Computed values

- La2GeTe (space group P63/mmc, no. 194): r2SCAN meta-GGA ΔEf -1.47 eV per atom
- hexagonal GeSb4Te7 (space group P-3m1): optB86b-vdW ΔEf -0.12 eV per atom; vs lab value: formation enthalpy -135.32 kJ/mol, or -0.11687 eV/atom (layered tetradymite-like, 298 K, silver-saturated, extrapolated from 455-505 K, EMF of galvanic cells)
- Mn5Br8 (space group C2/m, no. 12): r2SCAN+U ΔEf -1.07 eV per atom
- Ra2BaWO6 (space group I4/m): r2SCAN meta-GGA ΔEf -2.85 eV per atom
- Rb2Al2H3 (space group Pmma, no. 51): r2SCAN meta-GGA ΔEf -0.14 eV per atom
- caesium sulphate (space group C2/m, no. 12): DFT (PBE) ΔEf -1.85 eV per atom; vs lab value: Cs2SO4 (Pnma): formation enthalpy -339.4 kcal/mol (298 K)
- HfZr2MoAl3 (space group P-6m2, no. 187): r2SCAN meta-GGA ΔEf -0.31 eV per atom
- layered caesium antimony iodide: DFT (PBE) ΔEf -0.92 eV per atom
- Ta3NbB4S2 (space group P3m1): r2SCAN+rVV10 ΔEf -0.75 eV per atom
- zinc germanium dinitride (space group Pmc21, no. 26): r2SCAN meta-GGA ΔEf -0.31 eV per atom
- GdMg8Cu (space group C2/m): r2SCAN meta-GGA ΔEf -0.03 eV per atom
- W2ReN3 (space group P4/mmm, no. 123): r2SCAN meta-GGA ΔEf -0.36 eV per atom
- Ag2CoCrO4 (space group P-3m1): r2SCAN meta-GGA ΔEf -1.32 eV per atom
- Ba2Sr2As2Te (space group R-3m, no. 166): r2SCAN+rVV10 ΔEf -1.56 eV per atom
- KCa2Pt2 (space group I4/mmm, no. 139): r2SCAN meta-GGA ΔEf -0.58 eV per atom
- Cs2NbVBr6 (space group P-3m1, no. 164): r2SCAN+rVV10 ΔEf -1.47 eV per atom